Crystal; Case; Theory; Remark; Result
substitutional Si on the Zr site in amorphous Ru50Zr50; mean over sites; r2SCAN; "not checked against measurements; a learned potential made the glass; only 1 site gave a value"; site-substitution energy against elemental bulk Si and Zr 0.41 eV
w-aluminum nitride; Ca_Al-Hf_Al associate, charge -1, spin 1/2, about C1 symmetry; DD-PBE0 on HSE06 geometries; -; "total net spin on aluminum atoms 0.32 electrons; total net spin on calcium atoms 0.05 electrons; total net spin on hafnium atoms 0.31 electrons; total net spin on nitrogen atoms 0.32 electrons"
(110) face of bare tantalum; ordered monolayer of the carboxylic acid C13H23F3O2 (R-COOH → RCOO* + ½ H2, R = 12,12,12-trifluorododecyl), 3.72 molecules per nm², 2 per cell; r2SCAN+rVV10 on rev-vdW-DF2 geometries; not checked against measurements; surface work function prior to functionalisation 5.01 eV
fluorinated (-111) facet of m-HfO2 (θ_F = 18.3 nm⁻²); N atom (bonded to 2 C and Hf, and to Hf of the surface) of intact adsorbed HfCp(NMe2)3, coverage 0.76 per nm²; r2SCAN on r2SCAN+rVV10 geometries; "the surface is metastable, as it has a lower form; a bond of the surface opens"; "ground-state QTAIM charge of N -1.30 e; final-state partial charge on N from Bader analysis, including the charge of the core hole -1.21 e; extra electrons in the adsorbate's Bader volumes with the core hole relative to the ground state (overestimate of charge transfer) 0.22"